Calculated properties

formula & space group & theory & result \\
\hline
C$_{9}$H$_{3}$BrOS$_{2}$ & #2 & r²SCAN+rVV10 & calculated VBM–CBM gap 2.05 eV \\
RhNaFr$_2$F$_6$ & Fm$\bar{3}$m & r²SCAN shifted to the HSE06 gap & long-wavelength refractive index 1.62; high-frequency dielectric constant 2.62; refractive index at 589 nm 1.63; Abbe no. 66; direct optical absorption onset E$_{onset}$ at 1 μm⁻¹ 7.19 eV; calculated absorption onset relative to the band gap 2.84 eV \\
FrMnBr3 & P63/mmc & r²SCAN+U+rVV10 shifted to the HSE06 gap & direct optical absorption onset E$_{onset}$ at 1 μm⁻¹ 4.77 eV; calculated absorption onset relative to the band gap 0.05 eV; direct optical absorption onset E$_{onset}$ at 10 μm⁻¹ 4.92 eV; linear absorption coefficient (direct transitions, 589 nm) 0.00 per μm; photovoltaic efficiency limit of a 0.5 μm film from direct optical transitions 0.0 % \\
Ca2Au4ZnAl3 & P-4m2 & r2SCAN & absorption cross section per unit volume of a small sphere in water from 400 to 700 nm 22 μm²/μm³; absorption cross section per unit volume of a small sphere in water from 700 to 1350 nm 3.8 μm²/μm³ \\
CrRuP$_{2}$ & #36 & r2SCAN & formation energy from the elements -0.59 eV per atom \\
CsTcP & #129 & HSE06 & largest sphere-integrated Tc moment magnitude 0.80 μB \\
RbNaPbO$_{3}$ & #15 & r2SCAN & electron effective mass for density of states calculations 0.43 mₑ; effective density of states for electrons at room temperature 7.1e+18 per cm³; energy separation to the next conduction band 2.06 eV; hole effective mass m$_{h}$* 4.9 mₑ; hole density-of-states effective mass 8.6 mₑ; N$_{V}$ (300 K) 6.3e+20 per cm³ \\
K$_{4}$(H$_{3}$PO$_{4}$)(HSO$_{4}$)$_{2}$(SO$_{4}$) & #1 & r2SCAN & shortest H–O distance 1.01 Å; shortest S–O distance 1.46 Å; shortest P–O distance 1.49 Å; shortest K–O distance 2.68 Å \\